Simulation summary

Compound & Space group & Functional & Remark & net spin moment [μ_B/atom] \\
\hline
Cd$_2$B$_3$O$_6$ & I$\bar{4}$3m & r²SCAN & - & 0.00 \\
SiNF & Pca2$_1$ & r²SCAN & - & 0.00 \\
LiCuTa2S4 & R-3m, #166 & BEEF-vdW & - & 0.00 \\
Rb$_2$CdBr$_6$ & P2$_1$/c & r²SCAN+rVV10 & - & 0.00 \\
Pb3BiO4I & Cmcm & HSE06+D3 & - & 0.00 \\
PtBiSb & Pca2$_1$ & r²SCAN+rVV10 & - & 0.00 \\
α-magnesium bismuthide & P$\bar{3}$m1 & r²SCAN & - & 0.00 \\
CeMgNi$_4$ & F$\bar{4}$3m & r²SCAN+rVV10 & - & 0.00 \\
Re$_3$Se$_4$Cl & P$\bar{1}$ & r²SCAN+rVV10 & - & 0.00 \\
Ni2Sb & Pnma & r²SCAN & - & 0.00 \\
CrMn$_2$SnC & P4/mmm & r²SCAN & - & 0.00 \\
ZrIr5Al2 & P4/mmm & r²SCAN & - & 0.00 \\
antiperovskite Tb$_3$AlC & - & r²SCAN & 4f moments left out & 0.00 \\
CoSbTe & P21/c & r²SCAN+rVV10 & - & 0.00 \\
SrPtCd & Pnma & GGA-PBE & - & 0.00 \\
LiCd7PdRh15O32 & Cm & r²SCAN & - & 0.00 \\
SmPtAgSn$_2$ & P4/nmm & r²SCAN & 4f moments left out & 0.00 \\
tetragonal thallium indium diselenide & - & r²SCAN+rVV10 & - & 0.00 \\
Hf2N2ICl & P21/m & r²SCAN+D4 & - & 0.00 \\
Ba2CaC6O6N6 & R-3 & r²SCAN & - & 0.00 \\
RbPaO$_3$ & R$\bar{3}$ & r²SCAN & - & 0.00 \\
Be$_2$SiAs$_2$I$_2$ & P$\bar{4}$m2 & HSE06+D3 & - & 0.00 \\
KCa(N3)3 & R-3m & HSE & - & 0.00 \\
NaLaSiSe$_4$ & Ama2 & r²SCAN+rVV10 & - & 0.00 \\
Li2BaCaH6 & I-42m & r²SCAN & - & 0.00 \\
NiPtGa & C2/m & r²SCAN & - & 0.00 \\
HfPdPb & P4mm & r²SCAN+rVV10 & - & 0.00 \\
Cs$_2$Li$_7$Pt$_{14}$ & P$\bar{6}$ & r²SCAN & - & 0.00 \\
BaCN2 & Pa-3 & r²SCAN+rVV10 & - & 0.00 \\
LiClO2 & P42/ncm & r²SCAN+rVV10 & - & 0.00 \\
ordered CuI$_{0.5}$Br$_{0.5}$ & P4/nmm & r²SCAN+D4 & - & 0.00 \\
strontium thioaluminate & P4/nbm & r²SCAN & - & 0.00 \\